monoclinic Co1 Ni3 Pt2 in C2/m, monoclinic, (001) surface plane, slab: large
functional: RPBE
oxygen adsorption energy calculated with the RPBE functional: 1.45 eV

ThCr2Si2-type NdCo2Si2
functional: r2SCAN
formation energy per atom: -0.69 eV atom⁻¹

Zr3Ti3W4Te3Se13S4 in P3
functional: r2SCAN
mass per unit volume: 6.03 g/cm^3
signed distance to the hull of all other phases (positive above): 44 meV per atom
cohesive energy of the solid: 4.87 eV atom⁻¹
density of states at the Fermi energy: 0.15 per eV per atom

GdLu2Al5O12 in I4122
functional: PBEsol, at the ground state's structure
predicted Ce³⁺ 5d level position below the host CBM: 0.70 eV

rhombohedral B2 Ca1 O6 Pb1 in R-3, rhombohedral
functional: HSE06
theoretical VBM–CBM gap: 3.63 eV

La2GaN3 in C2/c, (010) surface, against: GaN
functional: band alignment (HSE06, as a correction to r2SCAN+rVV10)
remark: about 1.5 eV less on a face of like energy
HSE06 CBO vs. GaN: 3.05 eV

tetragonal Al2 Mg1 Zr1 in P4/mmm, tetragonal, (212) surface plane
functional: r2SCAN
γ_surf: 1.63 J/m^2

BaSi3O7 in P21
functional: HSE06
formation energy per atom: -3.00 eV atom⁻¹